Simulation summary

formula & space group & functional & remark & result \\
\hline
CaZrO3 & R-3c & r²SCAN & - & calcium electric field gradient (V_zz) 5.05 ×10²¹ V/m²; calcium electric field gradient (EFG) asymmetry parameter 0.00; Ca NQCC (absolute value) 4.98 MHz; highest nuclear quadrupole resonance frequency of calcium 1.07 MHz; zirconium electric field gradient (V_zz) 3.16 ×10²¹ V/m²; zirconium electric field gradient (EFG) asymmetry parameter 0.00 \\
AlInY2 & P4/mmm, tetragonal & r²SCAN & - & shear modulus of elasticity 29.4 GPa; modulus of elasticity 76.4 GPa; Poisson's ratio σ 0.30; volumetric mass density 5.31 g/cm³; inverse volume compressibility 63.9 GPa; universal anisotropy index A^U 4.9 \\
HfAs2 & Pnma & r²SCAN & - & imaginary part of the interband dielectric function at 0.5 eV 21; imaginary part of the interband dielectric function at 0.75 eV 28; imaginary part of the interband dielectric function at 1 eV 34; imaginary part of the interband dielectric function at 1.25 eV 28; imaginary part of the interband dielectric function at 1.5 eV 22; imaginary part of the interband dielectric function at 2 eV 19 \\
SrBi2O6Te & R3, rhombohedral & HSE06 & - & calculated minimum direct band gap 4.06 eV; calculated band gap with SOC 3.06 eV; calculated direct band gap with SOC 3.25 eV \\
Ca3FeRhO6 & R-3c & r²SCAN+U shifted to the HSE06 gap & - & real part of the refractive index at 589 nm with the electric field perpendicular to c 2.14; refractive index n in the crystallographic c direction at λ = 589 nm 2.49 \\
Ta2AmO7 & C2/m, monoclinic & r²SCAN & - & net spin moment 0.50 μB/atom \\
CaHgSn & P63mc & r²SCAN & - & number of electrons in occupied 5d states per Hg atom 9.9; Hg 5d-band center vs. E_F (occupied states) -8.36 eV; number of electrons in occupied 5s states per Sn atom 1.7; Sn 5s-band center vs. E_F (occupied states) -8.00 eV; number of electrons in occupied 5p states per Sn atom 4.0; Sn 5p-band center vs. E_F (occupied states) -2.76 eV \\
Ca3Rh3Ge8 & C2/m & r²SCAN & - & E_form -0.50 eV per atom \\
NbRb2I5Cl & I4mm, tetragonal & r²SCAN+rVV10 & - & net spin moment 0.00 μB/atom \\
Ni3Si4 & C2/m & r²SCAN & - & elastic stiffness C11 324 GPa; elastic stiffness C12 115 GPa; elastic stiffness C13 107 GPa; elastic stiffness C22 273 GPa; elastic stiffness C23 124 GPa; elastic stiffness C33 285 GPa \\
Pu3Co & Cmcm & r²SCAN & - & bandwidth of hyperbolic dispersion 0.00 eV; mean ε2 over 800–2500 nm (interband only, no Drude term) 58 \\
Sn3Pd2Sr2 & C2/m, monoclinic & r²SCAN & - & volume-normalized absorption cross section of a small nanosphere in water (400–700 nm) 21 μm²/μm³; volume-normalized absorption cross section of a small nanosphere in water (700–1350 nm) 6.8 μm²/μm³ \\
FrRbTeF6 & P3 & r²SCAN with spin–orbit coupling & - & spin-splitting energy ΔE (VB) 4 meV; conduction-band spin splitting 160 meV; conduction-band spin-splitting coefficient α 0.51 eV Å \\
V2CrScO6 & P1, triclinic & r²SCAN+U & - & scandium electric field gradient (V_zz) 2.06 ×10²¹ V/m²; scandium electric field gradient (EFG) asymmetry parameter 0.58; Sc NQCC (absolute value) 11.0 MHz; highest nuclear quadrupole resonance frequency of scandium 2.27 MHz; chromium electric field gradient (V_zz) 0.99 ×10²¹ V/m²; chromium electric field gradient (EFG) asymmetry parameter 0.64 \\
Ga4Pt3MgLa2 & P-4m2, tetragonal & r²SCAN & - & Mg NQCC (absolute value) 0.678 MHz; highest nuclear quadrupole resonance frequency of magnesium 0.203 MHz \\
Bi5Ca8P & I-4, tetragonal & r²SCAN+rVV10 & - & average net Bader charge per Ca atom 1.37 e; average net Bader charge per Bi atom -1.77 e; average net Bader charge per P atom -2.09 e \\
GaSc8S4 & I4/m, tetragonal & r²SCAN & - & imaginary part of the interband dielectric function at 3 eV 8.7; imaginary part of the interband dielectric function at 5 eV 5.3 \\
InBiCa2O6 & P2_1/c, monoclinic & r²SCAN with spin–orbit coupling & - & spin-splitting energy ΔE (VB) 0.00 meV; valence-band linear Rashba/Dresselhaus spin-splitting coefficient 0.00 eV Å; conduction-band spin splitting 0.00 meV; conduction-band spin-splitting coefficient α 0.00 eV Å \\
Cs2Cu2P6O18·8H2O & P-1, triclinic & HSE06 & - & calculated minimum direct band gap 4.61 eV \\
SnCo2FeN & P4/mmm, tetragonal & r²SCAN & - & minimum Co–N interatomic distance 1.92 angstrom; minimum Fe–N interatomic distance 1.94 angstrom; minimum Fe–Sn interatomic distance 2.72 angstrom \\
Sc5Se7 & C2/m, monoclinic & r²SCAN & - & unscreened Drude plasma energy 1.89 eV; smallest principal value of unscreened ħω_p 0.81 eV; ħω of the lowest plasmon 18.58 eV; total solar absorptance of an opaque surface 71 %; visible light transmission (VLT) through a 10 nm film 62 %; bandwidth of hyperbolic dispersion 0.17 eV \\
TiRbCs2F6 & P-1, triclinic & r²SCAN+U & - & Curie–Weiss temperature -0.27 K \\
LaRuAl4Si2 & P4/mmm & r²SCAN & metallic, and in good metals electrons carry most of the heat & bulk modulus divided by modulus of rigidity 1.77; longitudinal wave speed c_L 6.28 km/s; transverse sound velocity 3.57 km/s; average sound velocity 3.96 km/s; T_Debye 448 K; minimal lattice thermal conductivity (k_min) 1.1 W/m·K \\
ZnAuCu2 & I-4m2, tetragonal & r²SCAN & - & DOS at E_F with SOC 0.28 per eV per atom \\
Tl5ICl4 & C2/m, monoclinic & HSE06 & - & calculated minimum direct band gap 2.90 eV; calculated band gap with SOC 2.62 eV; calculated direct band gap with SOC 2.64 eV \\
GaInZnSe4 & I-4, tetragonal & r²SCAN+rVV10 shifted to the HSE06 gap & - & long-wavelength limit of the optical refractive index n_∞ 2.62; ε_∞ 6.85; index of refraction at 589 nm 2.90; zero-frequency electronic birefringence Δn(0) 0.039; birefringence (λ = 589 nm) 0.081; lowest photon energy with direct absorption coefficient α_dir ≥ 1 μm⁻¹ 2.22 eV \\
ZnLiNaH4 & Cmcm, orthorhombic & r²SCAN & - & effective electron mass in the c direction 0.47 m₀; m_e* along b 0.75 m₀; conduction-band effective mass along a 0.78 m₀ \\
ZnAuSc2 & P4/mmm, tetragonal & r²SCAN & - & minimum Sc–Zn interatomic distance 2.89 angstrom; minimum Sc–Au interatomic distance 2.92 angstrom \\
KNa5Bi2 & P3m1 & r²SCAN+rVV10 shifted to the HSE06 gap & - & calculated absorption onset relative to the band gap 0.18 eV; lowest photon energy with direct absorption coefficient α_dir ≥ 10 μm⁻¹ 1.81 eV; 589 nm absorption coefficient due to k-conserving transitions 28 per μm; theoretical maximum power conversion efficiency of a 0.5 μm thick solar cell from direct absorption 3.1 % \\
VRbP2S7 & C2, monoclinic & r²SCAN+rVV10 & - & V NQCC (absolute value) 9.54 MHz; highest nuclear quadrupole resonance frequency of vanadium 2.03 MHz; phosphorus electric field gradient (V_zz) 3.31 ×10²¹ V/m²; phosphorus electric field gradient (EFG) asymmetry parameter 0.31 \\
Sc4Pd4Pt5 & I4/m & r²SCAN & - & color coordinate L* 77; CIELAB a* 1; b* 2; CIELAB chroma C* 2 \\
Al2Pd4HfY & P-6m2, hexagonal & r²SCAN & - & number of electrons in occupied 3p states per Al atom 2.2; Al 3p-band center vs. E_F (occupied states) -3.02 eV \\